Simulation summary

At the r²SCAN level, GeS (Fddd, orthorhombic) shows a conduction-band effective mass of 0.35 m0.
According to r²SCAN, TlCu(SeO4)(OH) (P2_1/m, monoclinic) has an in-plane electron effective mass of 3.9 m0, an electron DOS effective mass of 8.2 m0, an effective conduction band density of states (300 K) of 5.9e+20 cm^-3, a separation between the lowest conduction band and the next one of the same spin of 0.00 eV, a hole eff. mass of 30 m0 and a hole mass m_h along the layers of 28 m0.
At the r²SCAN level, Nb2Pd9Au (P4/mmm, tetragonal) shows a calculated electronic band gap of 0.00 eV.
According to r²SCAN, BiInO3 (R-3, rhombohedral) has an In–O nearest-neighbor distance of 2.16 Å and a Bi–O nearest-neighbor distance of 2.31 Å.
According to r2SCAN+U, BiMnAlO5 (Pbam, orthorhombic) has a mean Bi Bader volume of 15.9 Å³, a mean Mn Bader volume of 6.6 Å³, a mean Al Bader volume of 3.6 Å³ and a mean O Bader volume of 12.6 Å³.
According to r2SCAN+rVV10, LiHgOCl (Pmma, orthorhombic) has a density of states effective mass of holes of 1.8 m0, a N_V (300 K) of 6.3e+19 cm^-3 and a valence-band separation E_v1 − E_v2 of 0.23 eV.
According to r²SCAN, Zn4Al3 (P-1, triclinic) has a modulus of elasticity in shear of 29.9 GPa, an E-modulus of 80.5 GPa, a Poisson ratio (ν) of 0.35, a density ρ of 5.34 g cm⁻³, a bulk modulus (K) of 88.4 GPa and a universal elastic anisotropy index of 3.0.
According to HSE, Cs2La4Cu4S9 (C2/m, monoclinic) has a calculated electronic band gap of 1.37 eV.
At the r²SCAN level, Hf4MnPd (P4/mmm) shows a magnitude of the Pd quadrupole coupling constant of 81.6 MHz and a position of the highest-frequency peak in the palladium NQR spectrum of 24.5 MHz.
At the r2SCAN+rVV10 level, C4H14Br4N2Pd (P21/c) shows an average volume per atom of 11.2 Å^3/atom.
At the r2SCAN+rVV10 level, AcSbOSe2 (P4/nmm, tetragonal) shows an average volume per atom of 25.1 Å^3/atom.
According to r²SCAN, Fe6Pd5Pt (Immm, orthorhombic) (remark: metallic, and in good metals electrons carry most of the heat) has a Pugh's ratio B/G of 2.44, a longitudinal sound velocity of 5.17 km s⁻¹, a shear sound velocity of 2.66 km s⁻¹, a mean sound speed of 2.98 km s⁻¹, a Θ_D of 371 K and a minimum lattice thermal conductivity of 1.0 W m⁻¹ K⁻¹.
According to r²SCAN, RhZnIn2 (P6_3/mmc, hexagonal) has a mean Rh Bader volume of 19.9 Å³, a mean Zn Bader volume of 14.8 Å³ and a mean In Bader volume of 19.2 Å³.
According to r2SCAN+rVV10, RbCaSbCl6 (P312, trigonal) has an effective hole mass parallel to the ab plane of 14 m0 and a c-axis hole mass m_h,c of 12 m0.
At the r²SCAN level, Ca2Au15Sn2 (R-3m) shows a first-neighbor distance r(Au–Au) of 2.76 Å, a first-neighbor distance r(Sn–Sn) of 2.86 Å and a Ca–Au nearest-neighbor distance of 3.24 Å.
According to r²SCAN, LaIr4B4 (P42/n) has a 2p orbital population per B atom (occupied states) of 2.4 and a centre of gravity of the occupied B 2p states with respect to the Fermi energy of -5.24 eV.
At the r²SCAN level, Nb2Te (C2/m) shows a volume-specific absorption cross-section σ_abs/V of a small sphere in H₂O (400–700 nm) of 12 μm²/μm³ and a volume-specific absorption cross-section σ_abs/V of a small sphere in H₂O (700–1350 nm) of 4.7 μm²/μm³.
At the r²SCAN level, CrAu4 (I4/m, tetragonal) shows a relative change in magnetic moment per unit volumetric strain, (dM/M)/(dV/V) of 0.32 and a bulk modulus (K) of 143 GPa.
According to r2SCAN + SOC, CdSe (I4/m, tetragonal) has an E_g (r2SCAN+SOC) of 1.21 eV. Experiment gives CdSe (phase not stated) a band gap of 1.7 eV (n-type electrode).
According to r²SCAN, La2Co2Al2C (C2/m, monoclinic) has a mean La Bader volume of 22.8 Å³, a mean Co Bader volume of 21.1 Å³, a mean Al Bader volume of 16.1 Å³ and a mean C Bader volume of 13.3 Å³.
According to r2SCAN shifted to the HSE06 gap, BaSrMgF6 (P-31c, trigonal) has a zero-frequency electronic refractive index of 1.42, an ion-clamped dielectric constant of 2.01, an index of refraction n for 589 nm light of 1.42, a static electronic birefringence of 0.014, a birefringence Δn at 589 nm of 0.014 and a constringence of 98.
According to r²SCAN, Sr2Cu3AlGe4 (P-4m2) has a ħω_p (intraband, unscreened) of 4.51 eV, a smallest principal Drude plasma energy ħω_p of 2.44 eV, a lowest plasmon frequency of 13.97 eV, a solar absorptance α_s (opaque) of 46 %, a visible light transmittance of a 10 nm film of 34 % and a width of the hyperbolic frequency range of 0.05 eV.
According to r²SCAN, ZnGeN2 (P2_1/c, monoclinic) has a Pugh's ratio B/G of 2.10, a longitudinal sound velocity of 6.92 km s⁻¹, a shear sound velocity of 3.74 km s⁻¹, a mean sound speed of 4.17 km s⁻¹, a Θ_D of 543 K and a minimum lattice thermal conductivity of 1.5 W m⁻¹ K⁻¹.
According to r2SCAN+rVV10, SrBiAs (P2_1/m, monoclinic) has a calculated electronic band gap of 0.00 eV.